{"formula": "WTaS₂Se₂", "sg": "No. 187", "case": "Sc on the Ta site (ScTa), 1/4 substitution", "xc": "PBE+D3(BJ)", "a [angstrom]": 3.303, "cell parameter along the c axis [angstrom]": 12.45, "average distance from the dopant site to its 6 nearest neighbors [angstrom]": 2.614, "change in average atomic volume [%]": 1.494}